Computed values

HSE06@PBE run on antimony(III) sulfide (Sb2S3), two-dimensional crystal, +1.6% uniaxial strain along a shortest lattice vector, other dimensions held finished: calculated energy band gap = 1.9 eV
PET-OMAD-S (machine-learned potential) run on Ag7In (Fmmm) finished: volume per atom = 17 Å^3/atom
rSCAN run on Pd2Pb (P63/mmc) finished: density of states within about 0.2 eV of the Fermi energy = 0.466 states/eV per atom
HSE06 run on ZrSc2Pt3In3 (Amm2) finished: calculated energy band gap = 0.0 eV
DD-r²SCANH run on SrPbZn2O2S2 (P3m1), -2.4% uniaxial strain along [11-20] finished: calculated minimum direct band gap = 3.743 eV, median optical transition energy = 7.531 eV
GGA-PBEsol run on HgSnBi2 (P42/mmc) (remark: doubtful) finished: energy relative to the Fm-3m ordering = -1.726 meV per atom
r²SCAN run on Ag2HgSiS3Te (Cm) finished: harmonic mean of the directional hole effective masses = 0.743 m_e
DD-RSH-CAM run on OsO2F4 (P61), +1.5% biaxial strain in the (0001) plane finished: calculated energy band gap = 6.2 eV
PET-MAD-S 1.6 (machine-learned potential) run on HgCd6Se5Te2 (R3m) finished: modulus of rigidity (Hill average) = 14.96 GPa, Young's modulus (Voigt–Reuss–Hill average) = 40.33 GPa, c11 = 68.43 GPa, c12 = 33.83 GPa, c13 = 30.18 GPa, c33 = 72.67 GPa
r²SCAN run on WAu3 (P63/mmc) finished: volume per atom = 17 Å^3/atom
GGA-PBEsol run on TaVSi6C8 (Pm), -1.5% uniaxial strain along [100] finished: reflectance at 589 nm = 31.16 %, refractive index at a wavelength of 589 nm = 3.374, Im(ñ) at 589 nm = 0.688, refractive index at a wavelength of 193 nm = 3.083, Im(ñ) at 193 nm = 1.688
WC run on Cd4SeSTe2 (Aem2) finished: volume per atom = 30 Å^3/atom
GGA-PBEsol run on SrLa2Ag3Au3 (P-62m) finished: volume per atom = 24 Å^3/atom
HSE06 run on MoOs3 (Pmmn), +1.5% biaxial strain in the (100) plane finished: density of states within about 0.2 eV of the Fermi energy = 0.619 states/eV per atom, E_strain = 15.48 meV per atom, mean in-plane stress σ∥ (positive = tensile) = 11.29 GPa
r²SCAN+D3(BJ) run on VMo3SSe7 (Pm) finished: volume per atom = 20 Å^3/atom
MACE-MPA-0 (machine-learned potential) run on CaGeS2O8 (R-3m) finished: volume per atom = 13 Å^3/atom
GGA-PBEsol run on Hf2Pt2GaBi (Pmn21) finished: volume per atom = 21 Å^3/atom
GGA-PBEsol run on MgPb3SnTe5 (R3m) finished: harmonic mean of the directional hole effective masses = 0.110 m_e
GGA-PBEsol run on Lu6NiIn2 (P-62m) finished: ΔEf = -0.3 eV atom⁻¹
SCAN run on PbBiSbB2O7 (R3) finished: harmonic mean of the directional hole effective masses = 0.650 m_e
GGA-PBEsol run on Li2CdSiSe4 (I-42m) finished: c13 = 28.88 GPa, c33 = 44.24 GPa, c44 = 15.27 GPa, Voigt-Reuss-Hill Poisson ratio ν_VRH = 0.330, speed of sound (longitudinal, polycrystalline) = 3.714 km/s, polycrystalline transverse sound velocity = 1.872 km/s
vdW-DF run on Ti5Ir (Cmmm) finished: density of states within about 0.2 eV of the Fermi energy = 1.672 states/eV per atom
r²SCAN run on BaPd4O8 (R-3m) finished: density of states within about 0.4 eV of the Fermi energy = 0.811 states/eV per atom
r²SCAN run on Ga13C2 (R-3m) finished: calculated energy band gap = 0.0 eV
r²SCAN run on CoNiAl3 (Imm2), +1% biaxial strain in the (100) plane, other dimensions held finished: ⟨dNN⟩ = 2.414 Å, smallest first-neighbour distance of cobalt = 2.408 Å, longest Co bond length in the first coordination shell = 2.449 Å
r²SCAN run on Pt2Ti3Al5 (P4/mmm) finished: mass per unit volume = 7.205 g/cm³, ⟨dNN⟩ = 2.717 Å, a-axis length = 2.887 Å, lattice parameter c = 18.49 Å, average Ti-site bond length (first coordination sphere) = 2.951 Å
MACE-MPA-0 (machine-learned potential) run on Cr8Co (I4/mmm) finished: lowest optical-branch frequency at the BZ center (negative for an imaginary mode) = 132.1 cm⁻¹
r²SCAN run on FeAg9Zn2 (P4/mmm) finished: net spin moment = 0.3 μ_B/atom
rev-vdW-DF2 run on aluminium monotelluride (AlTe) (C2/m) finished: volume per atom = 31 Å^3/atom
r²SCAN+rVV10 run on Mg2Y3Ga (P-3m1) finished: calculated energy band gap = 0.0 eV
r²SCAN run on Zr6GeBi2 (P-62m), P-62m order with 50% unlike pairs finished: volume per atom = 23 Å^3/atom
GGA-PBEsol run on FeCo2Rh (Pnma) finished: density of states within about 0.4 eV of the Fermi energy = 1.547 states/eV per atom, spin polarization P close to the Fermi level = -0.84 %, maximum spin magnetic moment on a single atom = 2.494 μ_B, relative energy vs. the I-4m2 polymorph = 16.96 meV per atom